First-principles data

Q: What does r2SCAN ΔSCF on r2SCAN+rVV10 geometries give for a Mo atom (bonded to 6 F) of intact adsorbed MoF6 on adsorbate-free Mo(110) (adsorption density 0.89 nm⁻²) (remark: its lab check passed, but had no case like this; at best metastable, as a reacted form is lower; about the mean of a spin-split line; less sure for a transition metal in a compound)?
A: The core-level Mo 3d5/2 binding energy (from the Fermi level, calibrated to one measured line) is 229.88 eV, the core-level Mo 3d5/2 binding-energy shift (relative to the substrate's own line) is 1.98 eV, the initial-state part of the Mo 3d5/2 shift (relative to the substrate's own line) is 2.24 eV and the final-state (screening) part of the Mo 3d5/2 shift (relative to the substrate's own line) is -0.26 eV.